Computed values

hexagonal Ga2Cu4ZrSc (No. 187), (11-20)-oriented surface, 6.2 Å film / PET-MAD-S 1.6 (machine-learned potential) / γ_surf: 1.8 J/m^2
tetragonal BiSr4P2 (No. 122) / r2SCAN / density of electronic states g(E) within roughly 0.4 eV on either side of the Fermi level: 0.743 states/eV per atom
ScNi2Zn (P4/mmm), (110) surface, 6.6 Å film / MACE-MPA-0 (machine-learned potential) / γ_surf: 1.2 J/m^2
monoclinic In2Te (No. 12), (010)-oriented surface, 10.9 Å film / optB88-vdW / computed energy gap: 0.0 eV
tetragonal V3P (No. 82), (110)-oriented surface, 13.1 Å film / HSE06 (remark: doubtful: it includes the strain energy of another functional's geometry) / γ_surf: 2.2 J/m^2
tetragonal V2La3N6 (No. 139), (101)-oriented surface, 3.8 Å film / r2SCAN / γ_surf: 1.2 J/m^2
orthorhombic CuGe2As3 (No. 44), (100)-oriented surface, 7.9 Å film / r2SCAN / density of electronic states g(E) within roughly 0.2 eV on either side of the Fermi level: 0.179 states/eV per atom
trigonal PbCa2I6 (No. 162), 2D slab, 3 layers / r2SCAN+D3(BJ) / ionization potential (IP): 6.6 eV
orthorhombic In4AuPdSr2 (No. 38), (010)-oriented surface, 4.6 Å film / r2SCAN+SOC / work function Φ: 3.3 eV
Ba4SbTe2Cl (I4/mmm), (100) surface, 3.4 Å film / r2SCAN / computed energy gap: 1.2 eV
cubic AlAg (No. 221) / r2SCAN / a-axis length: 3.201 Å / ρ_calc: 6.825 g/cm^3 / nearest-neighbor distance averaged over all atoms: 2.772 Å / average distance between Ag and its 8 nearest neighbours: 2.772 Å
tetragonal CoIrSrB2 (No. 119), (100)-oriented surface, 7.5 Å film / r2SCAN+rVV10 / work function Φ: 4.1 eV
monoclinic HgLi2HF6 (No. 12), (100)-oriented surface, 11.2 Å film / r2SCAN+SOC (remark: doubtful: it includes the strain energy of another functional's geometry) / γ_surf: 0.3 J/m^2
rhombohedral BiScO3 (No. 148), neutral Sc-site vacancy (V_Sc), 30-atom cell, from the pure elements / PET-OMat-S+D3(BJ) (machine-learned potential) / E_form: 10.3 eV
La2WO6 (P21/c), neutral O vacancy (site 1 of 3), 36-atom cell / PBEsol / computed largest energy gap near the Fermi level: 2.498 eV / computed highest occupied to lowest unoccupied eigenvalue gap: 0.369 eV
monoclinic NaH2I (No. 11), 2D slab, 3 layers / PET-MAD-S 1.6+D3(BJ) (machine-learned potential) (remark: doubtful) / energy of cleavage: 0.1 J/m^2
orthorhombic GaInSb2 (No. 26), (110)-oriented surface, 7.7 Å film / LDA / ionization potential (IP): 4.8 eV
monoclinic Zn3CdMg2S6 (No. 8), neutral Cd on the Mg site (Cd_Mg) (site 2 of 2), 24-atom cell / DD-RSH-CAM / computed largest energy gap near the Fermi level: 3.954 eV / computed highest occupied to lowest unoccupied eigenvalue gap: 3.954 eV
trigonal Hf3C2N (No. 164), (10-10)-oriented surface, 11.2 Å film / PBEsol / work function Φ: 4.3 eV
tetragonal W2Ta3 (No. 139) / LAK / density of electronic states g(E) within roughly 0.4 eV on either side of the Fermi level: 0.883 states/eV per atom
monoclinic Cd3Zn3Hg4S6Te4 (No. 8) / LDA (remark: doubtful: it includes the strain energy of another functional's geometry) / E_form: -0.4 eV atom⁻¹
orthorhombic GaY2Te (No. 63), (001)-oriented surface, 4.1 Å film / PBEsol / density of electronic states g(E) within roughly 0.2 eV on either side of the Fermi level: 0.697 states/eV per atom
anti-rutile dititanium nitride, (110)-oriented surface, 13.9 Å film / HSE06 / work function Φ: 3.6 eV
tetragonal NiCo2 (No. 139), (100)-oriented surface, 6.1 Å film / r2SCAN / density of electronic states g(E) within roughly 0.2 eV on either side of the Fermi level: 0.875 states/eV per atom / electron spin polarization in an energy window around E_F: -71.16 % / largest atomic spin magnetic moment: 2.014 μ_B